DFT results

LDA (VWN) gives ordered Mg₀.₅Zn₀.₅ThN₂ in Pmm2, No. 25 (remark: doubtful: it includes the strain energy of another functional's geometry) a MgThN₂–ZnThN₂ mixing energy (Pmmn endmembers as reference) of -9.192 meV per atom.